{"compound": "YZrNi₄Ga₂", "space_group": "P6̄m2", "method": "r²SCAN", "free-carrier plasma frequency [eV]": 4.28, "√⟨v_F²⟩ [×10⁵ m/s]": 4.01, "λ × ρ0 [×10⁻¹⁶ Ω m²]": 11.7, "min. plasma freq. [eV]": 2.92, "plasma frequency along the direction where it is highest [eV]": 4.82, "ρλ along the most favorable axis [×10⁻¹⁶ Ω m²]": 9.78}
{"compound": "Zr5Sn2Si2", "space_group": "Cmce", "method": "r²SCAN", "free-carrier plasma frequency [eV]": 2.79, "√⟨v_F²⟩ [×10⁵ m/s]": 3.27, "λ × ρ0 [×10⁻¹⁶ Ω m²]": 21.8, "min. plasma freq. [eV]": 1.93, "plasma frequency along the direction where it is highest [eV]": 3.13, "ρλ along the most favorable axis [×10⁻¹⁶ Ω m²]": 17.3}
{"compound": "fluorite-type AuIn₂", "method": "r²SCAN", "free-carrier plasma frequency [eV]": 7.64, "√⟨v_F²⟩ [×10⁵ m/s]": 12.7, "λ × ρ0 [×10⁻¹⁶ Ω m²]": 11.1}
{"compound": "Ba2Pd2Cu", "space_group": "C2/c", "method": "r²SCAN", "free-carrier plasma frequency [eV]": 2.41, "√⟨v_F²⟩ [×10⁵ m/s]": 3.88, "λ × ρ0 [×10⁻¹⁶ Ω m²]": 36.0, "min. plasma freq. [eV]": 1.93, "plasma frequency along the direction where it is highest [eV]": 2.97, "ρλ along the most favorable axis [×10⁻¹⁶ Ω m²]": 26.5}
{"compound": "GdNi₄As₂", "space_group": "P4₂/mnm", "method": "r²SCAN", "free-carrier plasma frequency [eV]": 2.75, "√⟨v_F²⟩ [×10⁵ m/s]": 2.46, "λ × ρ0 [×10⁻¹⁶ Ω m²]": 17.7, "min. plasma freq. [eV]": 2.37, "plasma frequency along the direction where it is highest [eV]": 3.40, "ρλ along the most favorable axis [×10⁻¹⁶ Ω m²]": 13.0}
{"compound": "TmNiSi₂", "space_group": "Cmcm", "method": "r²SCAN", "free-carrier plasma frequency [eV]": 4.76, "√⟨v_F²⟩ [×10⁵ m/s]": 6.53, "λ × ρ0 [×10⁻¹⁶ Ω m²]": 15.1, "min. plasma freq. [eV]": 3.87, "plasma frequency along the direction where it is highest [eV]": 5.17, "ρλ along the most favorable axis [×10⁻¹⁶ Ω m²]": 13.1}
{"compound": "Hf₅NbN₆", "space_group": "C2/m", "method": "r²SCAN", "free-carrier plasma frequency [eV]": 5.59, "√⟨v_F²⟩ [×10⁵ m/s]": 7.27, "λ × ρ0 [×10⁻¹⁶ Ω m²]": 12.3, "min. plasma freq. [eV]": 5.28, "plasma frequency along the direction where it is highest [eV]": 6.17, "ρλ along the most favorable axis [×10⁻¹⁶ Ω m²]": 10.8}
{"compound": "Ni₂PtSi₄", "space_group": "R3̄m", "method": "r²SCAN", "free-carrier plasma frequency [eV]": 6.39, "√⟨v_F²⟩ [×10⁵ m/s]": 9.20, "λ × ρ0 [×10⁻¹⁶ Ω m²]": 11.3, "min. plasma freq. [eV]": 4.19, "plasma frequency along the direction where it is highest [eV]": 7.24, "ρλ along the most favorable axis [×10⁻¹⁶ Ω m²]": 8.84}
{"compound": "MnPt₆Ga", "space_group": "P4/mmm", "method": "r²SCAN", "free-carrier plasma frequency [eV]": 5.25, "√⟨v_F²⟩ [×10⁵ m/s]": 4.38, "λ × ρ0 [×10⁻¹⁶ Ω m²]": 8.51, "min. plasma freq. [eV]": 5.16, "plasma frequency along the direction where it is highest [eV]": 5.29, "ρλ along the most favorable axis [×10⁻¹⁶ Ω m²]": 8.49}
{"compound": "Rh₆In₂C", "space_group": "P4/mmm", "method": "r²SCAN", "free-carrier plasma frequency [eV]": 4.01, "√⟨v_F²⟩ [×10⁵ m/s]": 3.12, "λ × ρ0 [×10⁻¹⁶ Ω m²]": 10.3, "min. plasma freq. [eV]": 3.61, "plasma frequency along the direction where it is highest [eV]": 4.20, "ρλ along the most favorable axis [×10⁻¹⁶ Ω m²]": 9.55}
{"compound": "Y₃Rh₂IrSn₃", "space_group": "P6̄2m", "method": "r²SCAN", "free-carrier plasma frequency [eV]": 3.13, "√⟨v_F²⟩ [×10⁵ m/s]": 2.77, "λ × ρ0 [×10⁻¹⁶ Ω m²]": 16.5, "min. plasma freq. [eV]": 2.92, "plasma frequency along the direction where it is highest [eV]": 3.50, "ρλ along the most favorable axis [×10⁻¹⁶ Ω m²]": 12.4}
{"compound": "SrCa₂Cu₆", "space_group": "P6/mmm", "method": "r²SCAN", "free-carrier plasma frequency [eV]": 5.45, "√⟨v_F²⟩ [×10⁵ m/s]": 7.73, "λ × ρ0 [×10⁻¹⁶ Ω m²]": 13.4, "min. plasma freq. [eV]": 4.48, "plasma frequency along the direction where it is highest [eV]": 5.87, "ρλ along the most favorable axis [×10⁻¹⁶ Ω m²]": 11.7}
{"compound": "Ca₃Cu₃Ga₈", "space_group": "Immm", "method": "r²SCAN", "free-carrier plasma frequency [eV]": 4.27, "√⟨v_F²⟩ [×10⁵ m/s]": 7.20, "λ × ρ0 [×10⁻¹⁶ Ω m²]": 19.8, "min. plasma freq. [eV]": 3.90, "plasma frequency along the direction where it is highest [eV]": 4.52, "ρλ along the most favorable axis [×10⁻¹⁶ Ω m²]": 17.4}
{"compound": "Sr₃Y₃MgS₈", "space_group": "R3̄m", "method": "r2SCAN+rVV10", "free-carrier plasma frequency [eV]": 2.49, "√⟨v_F²⟩ [×10⁵ m/s]": 5.32, "λ × ρ0 [×10⁻¹⁶ Ω m²]": 42.3, "min. plasma freq. [eV]": 2.44, "plasma frequency along the direction where it is highest [eV]": 2.52, "ρλ along the most favorable axis [×10⁻¹⁶ Ω m²]": 42.0}
{"compound": "Hf₂IrPd", "space_group": "Fm3̄m", "method": "r²SCAN", "free-carrier plasma frequency [eV]": 5.41, "√⟨v_F²⟩ [×10⁵ m/s]": 5.12, "λ × ρ0 [×10⁻¹⁶ Ω m²]": 8.84}
{"compound": "Y4RhIr2", "space_group": "R-3m", "method": "r²SCAN", "free-carrier plasma frequency [eV]": 3.72, "√⟨v_F²⟩ [×10⁵ m/s]": 5.23, "λ × ρ0 [×10⁻¹⁶ Ω m²]": 19.1, "min. plasma freq. [eV]": 3.67, "plasma frequency along the direction where it is highest [eV]": 3.75, "ρλ along the most favorable axis [×10⁻¹⁶ Ω m²]": 18.9}